First-principles data

With r2SCAN, we obtain for SrAg<sub>5</sub>Zn<sub>2</sub> in Immm a bulk elastic modulus of 68 GPa. Calculations on YNiGa<sub>6</sub> in P4/mmm with r2SCAN yield a bulk elastic modulus of 93 GPa. With r2SCAN+rVV10, we obtain for AuBiSb<sub>2</sub> in C2/m a bulk elastic modulus of 65 GPa. Calculations on La6InBi2Te3 in C2/m with r2SCAN+rVV10 yield a bulk elastic modulus of 54 GPa. Calculations on Fe5CoGa2 in Pbam with r2SCAN yield a bulk elastic modulus of 163 GPa. Calculations on Sc<sub>4</sub>RhGa<sub>3</sub> in P4/mmm with r2SCAN yield a bulk elastic modulus of 96 GPa. Calculations on Pd<sub>3</sub>Te<sub>4</sub> in C2/m with r2SCAN yield a bulk elastic modulus of 78 GPa. With r2SCAN, we obtain for ScPt2In7 in I4/mmm a bulk elastic modulus of 87 GPa. Calculations on LiPbF<sub>3</sub> in R3c with r2SCAN yield a bulk elastic modulus of 42 GPa. Calculations on C<sub>5</sub>H<sub>4</sub>Br<sub>2</sub>CuN in P2<sub>1</sub>/c with r2SCAN+rVV10 yield a bulk elastic modulus of 16 GPa. Calculations on ThP<sub>4</sub>O<sub>12</sub> in P-1 with r2SCAN yield a bulk elastic modulus of 50 GPa. Calculations on Sr<sub>3</sub>Pd<sub>4</sub>Si<sub>4</sub> in Immm with r2SCAN yield a bulk elastic modulus of 86 GPa. With r2SCAN, we obtain for SrTiNiAs<sub>2</sub> in I-4m2 a bulk elastic modulus of 71 GPa. Calculations on Bi<sub>6</sub>WO<sub>12</sub> in R-3 with r2SCAN yield a bulk elastic modulus of 67 GPa. With r2SCAN, we obtain for YMnCoGe<sub>2</sub> in I-4m2 a bulk elastic modulus of 100 GPa. With r2SCAN, we obtain for ordered Sr<sub>2.5</sub>Ca<sub>0.5</sub>AlO<sub>4</sub>F in Fmm2 a bulk elastic modulus of 103 GPa. Calculations on SrIrGe<sub>3</sub> in I4mm with r2SCAN yield a bulk elastic modulus of 95 GPa. Calculations on Rh<sub>6</sub>In<sub>2</sub>N in Fm-3m with r2SCAN yield a bulk elastic modulus of 222 GPa. Calculations on CaCoGa<sub>6</sub> in P4/mmm with r2SCAN yield a bulk elastic modulus of 81 GPa. Calculations on TiNi<sub>5</sub>P in P4/mmm with r2SCAN yield a bulk elastic modulus of 207 GPa. Calculations on Y<sub>2</sub>IrPt<sub>3</sub>Si<sub>4</sub> in P-4m2 with r2SCAN yield a bulk elastic modulus of 178 GPa. Calculations on CaSc<sub>2</sub>S<sub>4</sub> in Pnma with r2SCAN yield a bulk elastic modulus of 77 GPa. With r2SCAN, we obtain for Y3Co4Al4 in I-43m a bulk elastic modulus of 82 GPa. With r2SCAN, we obtain for Ba2Pd3Au in R-3m a bulk elastic modulus of 78 GPa. Calculations on C4H10O6Zn in C2/c with r2SCAN+rVV10 yield a bulk elastic modulus of 19 GPa. With r2SCAN+rVV10, we obtain for La2BiTe in R-3m a bulk elastic modulus of 57 GPa. With r2SCAN, we obtain for GdCuW2O8 in P-1 a bulk elastic modulus of 119 GPa. Calculations on Ag2InGaTe4 in I-42m with r2SCAN+rVV10 yield a bulk elastic modulus of 47 GPa. With r2SCAN, we obtain for La<sub>6</sub>ScMg<sub>5</sub> in Cmmm a bulk elastic modulus of 34 GPa. With r2SCAN, we obtain for CaSc<sub>2</sub>MgAu<sub>4</sub> in R-3m a bulk elastic modulus of 73 GPa. With r2SCAN, we obtain for Y2Pd2O5 in P42/m a bulk elastic modulus of 158 GPa. Calculations on LiSn in P2/m with r2SCAN yield a bulk elastic modulus of 38 GPa.